Computed values

Si(111), with one H on each top Si atom, etch step (*Si)2SiCl2 + HCl(g) → (*Si)SiCl3 + *SiH (HCl breaking the Si-Si back bond; once the site has reacted with 1 HCl), 1.15 nm² cell by RPBE//r2SCAN+rVV10 (remark: not checked against measurements) -> adsorption energy before reaction (negative if bound) 0.02 eV, ΔE_rxn (separated reactants → product) -0.02 eV
hydroxylated α-cristobalite SiO₂(101) with 4.9 single silanols per nm², reaction O-Mo(NtBu)2(NMe2)* + H2O → O-Mo(NtBu)(NHtBu)(NMe2)(OH)* (addition across a double bond; following O-H* + Mo(NtBu)2(NMe2)2 → O-Mo(NtBu)2(NMe2)* + HNMe2; the grafted Mo is bonded to one O of the surface), lateral cell area of 1.63 nm² by ωB97M-V//r2SCAN+rVV10 (remark: not checked against measurements) -> adsorption energy before reaction (negative if bound) -0.19 eV, reaction energy ΔE, separated reactants → product 0.10 eV, reaction energy relative to the separated reactants, product at the best site found -0.26 eV